Simulation summary

| Formula | Space group | System | Functional | Remark | Result |
|---|---|---|---|---|---|
| BiSbSeTe2 | #2 | Sb_i (q = 0), 30-site supercell | r2SCAN+D3(BJ) | - | calculated energy gap between occupied and unoccupied states 0.000 eV |
| AlAuAsBr | #9 | Si_Al, on 1 of 8 sublattice sites | HSE03 | - | calculated energy gap between occupied and unoccupied states 0.861 eV; total spin magnetic moment of the cell 1 Bohr magnetons; largest single-site spin moment (m_max) 0.192 Bohr magnetons |
| Hf3ZrS8 | P-3m1 | Ta substituting for Hf (site 1 of 2), 1 in 9 | HSE06 | - | calculated energy gap between occupied and unoccupied states 0.000 eV |
| Ge3SiO8 | #3 | Bi_Ge (site 1 of 3), on 1 of 6 sublattice sites | PBEsol | - | calculated energy gap between occupied and unoccupied states 0.000 eV |
| MgMnF4 | Cmmm | neutral F vacancy (next to 1 Mg and 2 Mn), 24-atom cell | HSE06 | - | calculated energy gap between occupied and unoccupied states 1.587 eV; total spin magnetic moment of the cell 19 Bohr magnetons; largest single-site spin moment (m_max) 4.660 Bohr magnetons |
| B20 iron monosilicide | - | Mn_Fe, 6.25% Mn substitution | mBJ | doubtful: the moment doesn't fit the electron count, so bands are partly filled on this k-mesh | calculated energy gap between occupied and unoccupied states 0.000 eV |
| Sn2HfSe6 | #12 | - | PBE | - | calculated energy gap between occupied and unoccupied states 0.045 eV |
| GeSiO4 | #5 | N_O (site 2 of 5), 12.5% N substitution | HSE06 | - | calculated energy gap between occupied and unoccupied states 2.945 eV; total spin magnetic moment of the cell 1 Bohr magnetons; largest single-site spin moment (m_max) 0.577 Bohr magnetons |
| ScAl3O6 | Cm | neutral O vacancy (next to 2 Al and 1 Sc), 30-atom cell | HSE06 | - | calculated energy gap between occupied and unoccupied states 2.810 eV |
| SnSi2 | #156 | V_Sn (q = 0) (site 2 of 2), 24-site supercell | PBEsol | - | calculated energy gap between occupied and unoccupied states 0.000 eV |
| Zn5S3Se2 | R3m | Ga substituting for Zn (site 4 of 5), 6.67% Ga | HSE06+D3(BJ) | - | calculated energy gap between occupied and unoccupied states 0.000 eV |
| AlGa2In2P5 | #160 | Si_P (next to 1 Ga and 3 In), 20% Si substitution | PBE | - | calculated energy gap between occupied and unoccupied states 0.000 eV |
| AlTlPAs | #156 | Pb_Tl, on 1 of 9 sublattice sites | PBEsol | - | calculated energy gap between occupied and unoccupied states 0.000 eV; calculated largest eigenvalue gap in the neighborhood of the Fermi level 0.285 eV |
| Sn3GeTe4 | #8 | As_Te (site 2 of 3), biaxial ε∥ = +1.2% in (10-10) ({211} in cubic indices), 12.5% As | PBE | - | calculated energy gap between occupied and unoccupied states 0.000 eV |
| GaInPAs | #160 | -0.75% biaxial strain in the (0001) plane, indexed on the ordered cell | PBE+D3(BJ) | - | calculated energy gap between occupied and unoccupied states 0.156 eV |
| alpha-cristobalite silica | #92 | Cu_i (q = 0), 24-site supercell | HSE06 | - | calculated energy gap between occupied and unoccupied states 0.741 eV; total spin magnetic moment of the cell 0.981 Bohr magnetons; largest single-site spin moment (m_max) 0.311 Bohr magnetons |
| Al2GaN3 | #156 | V_N (q = 0) (next to 1 Al and 3 Ga), 24-site supercell | PBE0 | - | calculated energy gap between occupied and unoccupied states 0.000 eV |
| HgCdSeTe | #160 | In_Cd, on 1 of 7 sublattice sites | RPBE | - | calculated energy gap between occupied and unoccupied states 0.000 eV |
| rock salt scandium nitride | - | C_i (q = 0), 54-site supercell | optB88-vdW | - | calculated energy gap between occupied and unoccupied states 0.000 eV |
| CdPSe3 | #148 | S_P, 25% S substitution | TPSS | doubtful: the moment doesn't fit the electron count, so bands are partly filled on this k-mesh | calculated energy gap between occupied and unoccupied states 0.000 eV |
| Al2InSb3 | #119 | Sb_Al (q = 0), 30-site supercell | PBEsol | - | calculated energy gap between occupied and unoccupied states 0.334 eV |
| ScCl3 (scandium chloride) | - | Te_Cl in a sheet, on 1 of 24 sublattice sites | HSE06 | - | calculated energy gap between occupied and unoccupied states 1.954 eV; total spin magnetic moment of the cell 1 Bohr magnetons; largest single-site spin moment (m_max) 0.505 Bohr magnetons |
| Al2NP | #156 | - | r2SCAN | - | calculated energy gap between occupied and unoccupied states 0.000 eV |
| PbS2 (lead(IV) sulfide) | #72 | In_Pb, 25% In-doped, under +1% (100) epitaxial strain | r2SCAN | - | calculated energy gap between occupied and unoccupied states 0.000 eV |
| Sn3Se2Te | Immm | - | r2SCAN | - | calculated energy gap between occupied and unoccupied states 0.042 eV |
| GeSi5C5Sn | #8 | - | PBE+D3 | - | calculated energy gap between occupied and unoccupied states 0.097 eV |
| Sn2GeSi5 | #35 | As_Si (site 3 of 3), on 1 of 20 sublattice sites | PBE | - | calculated energy gap between occupied and unoccupied states 0.000 eV |
| AlIn4P2As3 | #160 | Cd_In (site 2 of 4), 8.33% Cd substitution | PBE | - | calculated energy gap between occupied and unoccupied states 0.000 eV |
| Ga5BP6 | #156 | Si_P (site 3 of 6), on 1 of 18 sublattice sites | PBEsol | - | calculated energy gap between occupied and unoccupied states 0.000 eV |
| Pt3PdS3Te | #6 | Fe_Pt (next to 2 S and 2 Te), 16.7% Fe substitution | HSE06 | doubtful: the moment doesn't fit the electron count, so bands are partly filled on this k-mesh | calculated energy gap between occupied and unoccupied states 0.000 eV; total spin magnetic moment of the cell 3.75 Bohr magnetons; largest single-site spin moment (m_max) 3.217 Bohr magnetons |
| Sn3Si3Ge10 | #44 | Mn_Sn (next to 2 Ge and 2 Si), on 1 of 6 sublattice sites | HSEsol | doubtful: the moment doesn't fit the electron count, so bands are partly filled on this k-mesh | calculated energy gap between occupied and unoccupied states 0.000 eV; total spin magnetic moment of the cell 4 Bohr magnetons; largest single-site spin moment (m_max) 3.979 Bohr magnetons |
| SnGeSb4Te8 | #166 | As_Te (site 4 of 4), 4.17% As substitution | rev-vdW-DF2 | - | calculated energy gap between occupied and unoccupied states 0.000 eV |